Simulation summary

[r2SCAN] tetragonal perovskite lead titanate, neutral vacant Pb site (Va_Pb), (001) biaxial strain ε = +2%, 40-atom cell, relative to the pure elements: defect formation enthalpy ΔH_f = 5.11 eV
[PBEsol] orthorhombic Ge₃Si₂C in #44, neutral vacant C site (Va_C), 30 atoms per supercell, pure elements as reference: defect formation enthalpy ΔH_f = -0.74 eV
[PET-OMat-S (machine-learned potential)] rhombohedral Pb₂SeTe in #166, neutral Te antisite on the Se site (Te_Se), 32 atoms per supercell, pure elements as reference: defect formation enthalpy ΔH_f = 0.35 eV
[r2SCAN] monoclinic W₃MoGeSi₇ in #6, neutral vacant Si site (Va_Si) (site 2 of 7), 24 atoms per supercell, pure elements as reference: defect formation enthalpy ΔH_f = 2.71 eV
[SevenNet-0 (machine-learned potential)] Na4Li2MnCl8 in I4/mmm, neutral Na-on-Li antisite, 30-atom cell, from the pure elements: defect formation enthalpy ΔH_f = -0.23 eV
[PBEsol] orthorhombic SiGe in #53, neutral Ge self-interstitial (Geᵢ), -3% biaxial (001) strain, 32-atom supercell, Ge-rich conditions: defect formation enthalpy ΔH_f = 3.18 eV
[LDA] corundum-type indium oxide, neutral vacant In site (Va_In), 30-site supercell, μ_O at the O-rich limit (remark: doubtful: it includes the strain energy of another functional's geometry): defect formation enthalpy ΔH_f = 4.63 eV
[PBEsol] YGaAl2N4 in P-42m, neutral Y vacancy, 32-atom cell, from the pure elements: defect formation enthalpy ΔH_f = 8.06 eV
[PET-OMAD-S (machine-learned potential)] rhombohedral NbSiC₂ in #160, neutral Nb antisite on the Si site (Nb_Si), 28 atoms per supercell, pure elements as reference: defect formation enthalpy ΔH_f = 0.36 eV
[MACE-MPA-0 (machine-learned potential)] monoclinic Mg₅ZnO₆ in #8, neutral vacant O site (Va_O) (site 2 of 6), 36 atoms per supercell, pure elements as reference: defect formation enthalpy ΔH_f = 6.84 eV
[PET-OMAD-S (machine-learned potential)] monoclinic HfPtS₂Se₂ in #6, neutral S antisite on the Pt site (S_Pt), 24 atoms per supercell, pure elements as reference (remark: doubtful: it includes the strain energy of another functional's geometry): defect formation enthalpy ΔH_f = 2.02 eV
[PBEsol] cubic MgCo₂O₄ (magnesium cobaltite) in #227, neutral vacant O site (Va_O), 28 atoms per supercell, pure elements as reference (remark: doubtful: it includes the strain energy of another functional's geometry): defect formation enthalpy ΔH_f = 3.77 eV